According to DFT-r2SCAN, an In atom (bonded to 4 O; 3.97 Å from the defect) at an O vacancy holding one H (charge +1; as H on metal; the missing O was bonded to 2 Ga and 1 Zn; nearest metals Ga at 1.8 Å, Ga at 2.1 Å, Zn at 2.7 Å, In at 3.6 Å and In at 3.9 Å) in low-density a-InGaZnO4 (ρ = 5.24 g/cm³) (remark: not checked against measurements; a learned potential made the glass; without the cell's charged background, about 0.2 eV higher per unit of positive charge; with the core hole its sign may differ) has an initial-state In 1s binding-energy shift (relative to its element's mean in the defect-free film) of 0.40 eV and an initial-state In 1s binding-energy shift (relative to the same atom without the defect) of 0.08 eV.